Q: What does r²SCAN+rVV10 give for the reaction O-H* + MoO2Cl2 → O-MoO2Cl* + HCl at a full inhibitor layer of (diethylamino)trimethylsilane (bound by SiMe3(NEt2) + H* → SiC3H9* + C4H11N; 2.8 per nm²), less one molecule per cell, on a-SiO<sub>2</sub> with an OH site density of 4.1 sites/nm² (supercell area of 1.45 nm²) (remark: one patch of a glass that a learned potential made; the slab has a lower form)?
A: The QTAIM charge of the reacting O atom at the transition state is -1.40 e, the QTAIM charge of the reacting H atom at the transition state is 0.52 e, the QTAIM charge of the reacting Mo atom at the transition state is 2.56 e and the QTAIM charge of the reacting Cl atom at the transition state is -0.57 e.

Task: estimate the ωB97M-V/SMD//B3LYP-D4 result for the aqueous oxidation of the Si-H bond of Si(OH)-H on an edge of a ten-atom cage cut from silicon and capped with H, as on a (100) face (a cluster model of silicon) by H2O2 (3 further explicit waters, etchant at 1 mol/L, multistep oxidation) (remark: this method missed its lab check; in ωB97M-V/SMD it lies below a neighboring minimum, so is no barrier from that side).
Answer: ΔG<sub>TS1</sub> referenced to the separate reactants (Si–O bond making and H transfer, T = 25 °C) 69.1 kJ mol⁻¹

Task: estimate the r²SCAN+rVV10 result for a Zn atom (in C2H5Zn; bonded to C, and to 2 O of the surface) of the adsorbed product of the step O-H* + ZnEt2 → O-ZnEt* + C2H6 on (-111)-oriented monoclinic HfO<sub>2</sub> after surface hydroxylation (2.3 × 10¹⁴ terminal and 2.3 × 10¹⁴ bridging OH groups/cm²) (surface coverage 0.76 nm⁻²) (remark: the product may have lower forms).
Answer: bonded Zn–C distance 1.94 Å, smallest r(Zn–O) to a substrate atom 1.88 Å, d<sub>max</sub>(Zn–O_surf) 2.09 Å and height relative to the topmost heavy atom of the surface before adsorption 0.6 Å

Task: estimate the PBEsol on r²SCAN+rVV10 geometries result for a slab model of the orthorhombic Pbcn ZrO<sub>2</sub> (011) surface (free-standing, 8 cation layers) (3 adsorbed H<sub>2</sub>O per face per 38 Å² surface unit cell, indices based on a 5.0 × 5.6 × 5.2 Å unit cell) (remark: not checked against measurements; the Pbcn crystal isn't quite a minimum; sensitive to the arrangement of H).
Answer: size of the vacuum-level shift from one face to the other 0.49 eV

Q: What does RPBE//rev-vdW-DF2 give for NH3 adsorbed on Ir(211) (remark: the same calculation in rev-vdW-DF2 missed its lab check)?
A: The ΔE<sub>ads</sub> (negative for stable adsorption) is -0.95 eV.

Q: What does DFT-r2SCAN give for an O atom (neighbours Zn at 1.89 Å (which has 3 O), Zn at 1.95 Å (4 O), Zn at 1.96 Å (4 O), Zn at 2.06 Å (4 O); 2.47 Å from the defect) at interstitial H (charge 0; as H on metal; nearest metals Zn at 1.8 Å, Zn at 1.9 Å, Zn at 2.2 Å, Zn at 2.6 Å and Zn at 2.8 Å) in amorphous gallium zinc oxide with an atomic Ga:Zn ratio of 1:1 (remark: a learned potential made the glass; the structure isn't a minimum in HSE06; this form is never the stable one in HSE06)?
A: The ¹⁷O isotropic hyperfine coupling constant is -23.0 MHz, the smallest-magnitude ¹⁷O A-tensor principal component is -0.6 MHz, the intermediate-magnitude principal value of the ¹⁷O hyperfine tensor is -0.8 MHz and the ¹⁷O hyperfine principal value (largest in magnitude) is -67.6 MHz.

Q: What does rev-vdW-DF2 give for an ordered monolayer of the thiol C2H6S (R-SH → RS* + ½ H2, R = ethyl) on Cu(100) (clean surface) (grafting density 5.26 molecules/nm², 2 per simulation cell) (remark: this kind of calculation missed its lab check; without the metal adatoms that real thiolates bind)?
A: The molecular layer thickness, taken as the vertical distance from the uncoated surface's top atom to the layer's top atom, H not counted is 3.5 Å.

Task: estimate the CCSD(T)//ωB97X-D3(BJ) result for the reaction CuCl(NH<sub>3</sub>)(g) + e⁻ → Cu(NH<sub>3</sub>)⁺(g) + Cl⁻(g) + e⁻ (remark: not checked against measurements).
Answer: minimum energy thermochemically required for the reaction at 0 K 7.27 eV

Q: What does DFT-r2SCAN give for an O atom (bonded to 2 In and 2 Ga; 3.14 Å from the defect) at interstitial H (charge +1; as a hydroxyl; nearest metals Ga at 2.5 Å, Ga at 2.6 Å, In at 2.7 Å, In at 3.0 Å and In at 3.0 Å) in amorphous In-Ga oxide (In:Ga = 1:1) (remark: not checked against measurements; a learned potential made the glass; without the cell's charged background, about 0.2 eV higher per unit of positive charge; with the core hole its sign may differ)?
A: The initial-state chemical shift of the O 1s binding energy from its mean in the defect-free film is -0.02 eV and the O 1s binding energy shift in the initial-state approximation, relative to the same atom without the defect is 0.34 eV.

Q: What does LAK on r²SCAN geometries give for an O atom (bonded to 2 In and 1 Ga at 1.82 to 2.09 Å) in a-In–Ga–Zn–O with cation ratio In:Ga:Zn = 1:3:2 (pristine, quenched model 3) (remark: such values missed their lab check; a learned potential made the glass)?
A: The ¹⁷O quadrupole coupling C_Q (eQV_zz/h) is 3.88 MHz.

Task: estimate the r²SCAN+rVV10 result for the reaction RuCp2 → C10H9Ru* + H* (by C-H scission, with further changes of bonds; RuCp2 = bis(cyclopentadienyl)ruthenium) on bare C54 TiSi<sub>2</sub>(001) surface (supercell area of 1.57 nm²) (remark: this method missed its lab check on barriers; a higher saddle may lie on the way; includes a rearrangement of the surface; other bonds change too; the adsorbed molecule has a nearly broken bond; the slab has a lower form).
Answer: E<sub>a</sub> from the adsorbed state 0.33 eV

Task: estimate the LAK + Boltzmann transport with a constant mean free path result for Heusler ScCu<sub>2</sub>In in Fm-3m (relaxed using the r2SCAN functional) (remark: the same calculation in r2SCAN missed its lab check; the mean Hall coefficient's sign depends on the scattering that is assumed).
Answer: normal Hall coefficient at 295 K (low field, negative for n-type conduction) 2.15 ×10⁻¹⁰ m³/C